compound, space group, case, theory, remark, ΔEf [eV]
rubidium copper trifluoride (RbCuF₃), P4/mbm, "neutral Rb interstitial, 30-atom supercell, elemental reference states", DFT-PBEsol, doubtful: it relaxed to a cell whose proportions differ from the given one's by over 8%, 1.35
Al₂Sc₃YN₆, P-3m1, "neutral N vacancy defect (next to 3 Al and 3 Y), 48-atom supercell, elemental reference states", DFT-r2SCAN, -, 3.77
AlPtMo₅Ti, Pmm2, "neutral Ti vacancy defect, 32-atom supercell, elemental reference states", DFT-PBEsol, -, 3.50
ZnCd₅Se₆, P3m1, "neutral Zn on the Se site (site 5 of 6), 36-atom supercell, elemental reference states", DFT-HSE06, doubtful: it includes the strain energy of another functional's geometry, 4.48
Zr12In3Ga, P4/mmm, "neutral In-on-Zr antisite (site 2 of 5), 32-atom cell, from the pure elements", DFT-HSE06, doubtful: it includes the strain energy of another functional's geometry, -0.56
NiPdLaSb₂, P4/nmm, "neutral Pd vacancy defect, 30-atom supercell, elemental reference states", MACE-MPA-0 (machine-learned potential), -, 1.15
Fe12B5Si, Immm, "neutral B-on-Fe antisite (3-fold site), 36-atom cell, from the pure elements", DFT-r2SCAN, -, 1.33
ordered Sn₀.₇₅Ge₀.₂₅S₀.₅Se₁.₅, P3m1, "neutral S on the Se site (site 2 of 6), 36-atom supercell, elemental reference states", PET-OMAD-S+D3(BJ) (machine-learned potential), doubtful: it relaxed to a cell whose proportions differ from the given one's by over 8%, -0.38
Cu₆TiGeSe₈, I-4m2, "neutral Cu on the Se site (next to 3 Cu and 1 Ge), 32-atom supercell, elemental reference states", PET-OMAD-S (machine-learned potential), -, 2.28
Sc₄SiSe₃, I4/mmm, "neutral Si on the Se site (site 2 of 2), 32-atom supercell, elemental reference states", optB88-vdW, doubtful: it includes the strain energy of another functional's geometry, 1.80
NiPt₇, Fm-3m, "neutral O interstitial, 32-atom supercell, elemental reference states", DFT-r2SCAN, "doubtful: the cells may be in different spin or electronic states, so their differences needn't come from the stated change", 0.52
ordered Zr₀.₅Ti₀.₅WSi₄, C222, "neutral Ti on the Si site (next to 5 Si, 1 Ti, 3 W and 1 Zr), 24-atom supercell, elemental reference states", DFT-r2SCAN, -, 0.49
TiSi2C3, Cm, "neutral C interstitial, 48-atom cell, from the pure elements", PET-OMat-S (machine-learned potential), -, 1.50
ZrTiN2, P-3m1, "neutral Ti vacancy, 32-atom cell, from the pure elements", MACE-MPA-0 (machine-learned potential), -, 4.41
TaNbW2, Fm-3m, "neutral Ta vacancy, 32-atom cell, from the pure elements", SevenNet-0 (machine-learned potential), -, 3.90
Y3Ag2Al, P-3m1, "neutral Y-on-Al antisite, 36-atom cell, from the pure elements", DFT-r2SCAN, -, 2.49
Al₆MoTi, P4/mmm, "neutral Ti vacancy defect, 32-atom supercell, elemental reference states", DFT-PBEsol, -, 2.86
Ga₂InAsSb₂, Pm, "neutral Ga vacancy defect (site 1 of 4), 24-atom supercell, elemental reference states", DFT-PBEsol, -, 1.73
Ni₈YLa₃, Cm, "neutral Ni vacancy defect (site 1 of 4), 36-atom supercell, elemental reference states", DFT-r2SCAN, -, 1.66
Sr₃GeSe₄, Pmn2₁, "neutral O interstitial, 32-atom supercell, elemental reference states", r2SCAN+rVV10, -, -1.58
ordered Sc₀.₂₅Ga₀.₅Al₀.₂₅N, Cmmm, "neutral Sc vacancy defect, 32-atom supercell, elemental reference states", r2SCAN+D3(BJ)-ATM, -, 9.19
Al₇Ag₅, P2/m, "neutral Ag on the Al site (next to 2 Ag and 10 Al), in the aluminum-rich limit, using a cell of 24 atoms", DFT (LDA), doubtful: it includes the strain energy of another functional's geometry, 0.02
ordered Sn₀.₅Ge₀.₅S₀.₅Se₁.₅, C2/m, "neutral Se on the Sn site, 24-atom supercell, elemental reference states", optB86b-vdW, doubtful: it includes the strain energy of another functional's geometry, 1.72
SnSrNa₂Cl₆, R3, "neutral Cl vacancy defect (site 1 of 2), 30-atom supercell, elemental reference states", PET-OMat-S (machine-learned potential), -, 3.64